Computed values

When the reaction Si-N + NH3 → Si-NH2 + H-N of one molecule with one Si-N bond in amorphous phase of Si2N2O (at one 1.87 Å bond picked for a low product, with the attacked Si bonded to 1 O and 3 N, and the leaving N to 3 Si at angles of 89° and 153° to the bond) is calculated with transition-state theory on r2SCAN+rVV10 (remark: not checked against measurements; a learned potential made the glass; may be several orders of magnitude too high; the highest of 2 saddles; no tunnelling or back reaction), the log10 of the rate constant in s⁻¹ from the pre-reaction complex at 25 °C is -2.9 and the reaction rate per bond at 25 °C in equilibrium with a gas reservoir at 1 bar (log10 of the value in s⁻¹) is -4.8.
When solid Zn(C9H16NO2)2 (C9H16NO2 has SMILES CCOC([O-])=CC(C)=NC(C)C) (molecular crystal, space group P21/c, 4 formula units per primitive cell) is calculated with r2SCAN-D4//rev-vdW-DF2 (remark: the same calculation in rev-vdW-DF2 missed its lab check on differences between like compounds), the electronic sublimation energy (no vibrational corrections) is 128.5 kJ mol⁻¹, the enthalpy of sublimation at 298 K, estimated as the static sublimation energy minus 2RT is 123.5 kJ mol⁻¹ and the D4 dispersion contribution to the static sublimation energy is 82.6 kJ mol⁻¹.
When single V adatom on a defect-free, free-standing h-BN monolayer is calculated with rev-vdW-DF2 on r2SCAN+rVV10 geometries (remark: the same calculation in r2SCAN+rVV10 missed its lab check), the binding energy at the most stable site, relative to the free atom (positive = bound) is 0.77 eV and the E_TS (through-sheet penetration, free atom = 0) is 3.85 eV.
We ran LDA on monoclinic Hf0.5Zr0.5O2, space group P21/c, doped with barium (3.12% of cation sites) and containing 1.56% compensating oxygen vacancies (clamped to the polar phase's (111) plane at 0% biaxial strain, in its own lowest orientation, one quasi-random Zr16Hf15BaO63 cell) (remark: not checked against measurements) and found that its shortest pseudocubic lattice parameter is 5.062 angstrom, its median of the three pseudocubic lattice parameters is 5.156 angstrom and its longest pseudocubic lattice parameter is 5.329 angstrom.
We ran HSE06 on r2SCAN geometries on an O atom (bonded to 2 In and 2 Zn; 3.18 Å from the defect) at interstitial H (charge +1; as a hydroxyl; nearest metals Zn at 2.3 Å, Zn at 2.5 Å, In at 2.6 Å, Zn at 2.9 Å and In at 2.9 Å) in indium zinc oxide (amorphous, 1 In per 1 Zn) (remark: such values missed their lab check; a learned potential made the glass) and found that its NQCC C_Q for ¹⁷O is -2.14 MHz.
We ran r2SCAN+rVV10 on the reaction Ru(C5H5)* + H2 → RuH(C5H5)* + H* (with that H on an atom that held the fragment) on amorphous SiO2 with 4.1 OH per nm², carrying the product of O-H* + RuCp2 → O-Ru(C5H5)* + CpH (1.45 nm² cell) (remark: one patch of a glass that a learned potential made; the precursor's own reaction is doubtful; the slab has a lower form) and found that its q_Bader of the reacting O atom at the transition state is -1.48 e and its q_Bader of the reacting Ru atom at the transition state is 0.73 e.
When cleavage along a (0001) plane decorated with H interstitials in hexagonal Ru [P63/mmc, hexagonal] (31.58 H per nm² or 2 per primitive cell of the plane, neutral cell, cut between atomic planes 2.13 Å apart, with H in the crystal before cleaving) is calculated with r²SCAN, the H Bader charge is -0.19 e, the nearest H–Ru separation is 1.957 angstrom and the expansion perpendicular to the sheet is 0.38 angstrom.
When As(In) in InN (with the pure elements as reservoirs) is calculated with HSE06 (remark: an unsure finite-size correction; not checked against measurements), the midgap formation energy is -1.07 eV, the stable charge state q at midgap E_F is 2 e and the E_form at the VBM (q = +2) is -1.75 eV.
When the H(i)–B(Si) complex in tetragonal HfO4Si [I41/amd, tetragonal] (charge 0, C1 symmetry, local vibrational mode: the 2nd highest of 4) is calculated with r²SCAN (remark: its lab check passed, but had no case like this), the Δω_harm (¹¹B→¹⁰B at defect B) is 41.0 cm^-1.
When the reaction Si-O + HF → Si-F + H-O of one molecule with one Si-O bond in phosphosilicate glass with one P to eight Si (modelled as Si32P4O74) (at one 1.62 Å bond picked for a low transition state, with the attacked Si bonded to 4 O, and the leaving O to 2 Si at an angle of 132° to the bond) is calculated with transition-state theory on r2SCAN+rVV10 (remark: not checked against measurements; the glass is a bond-switching model; no tunnelling or back reaction), the log10(A/s⁻¹) at 25 °C (ZPE term included in A) is 13.5, the log10 of the rate constant in s⁻¹ from the pre-reaction complex at 400 °C is 4.6, the reaction rate per bond at 400 °C in equilibrium with a gas reservoir at 1 bar (log10 of the value in s⁻¹) is 2.3, the log10(A/s⁻¹) at 400 °C (ZPE term included in A) is 12.7, the log10 of the rate constant in s⁻¹ from the pre-reaction complex at 900 °C is 7.8 and the reaction rate per bond at 900 °C in equilibrium with a gas reservoir at 1 bar (log10 of the value in s⁻¹) is 3.7.
When the etch step *In + *OH + HF(g) → *In-F + H2O(g) (HF turning OH into H2O, with its F going to In; once the site has reacted with 1 HF) on bare amorphous InGaZnO4 (1.16 nm² cell) is calculated with HSE06-D3(BJ)//r2SCAN+rVV10 (remark: not checked against measurements; one patch of a glass that a learned potential made), the intrinsic barrier from the adsorbed state is 0.24 eV, the transition state energy with respect to the separated reactants is -0.15 eV, the reverse reaction barrier with the products still adsorbed is 0.17 eV and the overall barrier including desorption (largest rise from any state to a later one) is 0.40 eV.
When the band of the Hf-Cl stretch of Cl bonded to Hf (mixed with the motion of the slab's own bonds; the higher in wavenumber of 2 such; one mode per cell) at the reacting site after the step N-H* + HfCl4 → N-HfCl3* + HCl on Si(100)-(2×1), with one NH2 and one H on each dimer, and every NH2 on the same side of the row (1.2 nm² cell) is calculated with r2SCAN+rVV10 (remark: the product may have lower forms), the average length of the bonds undergoing the stretching vibration is 2.326 angstrom and the Cartesian interatomic force constant along the bond is 14.6 eV/Å².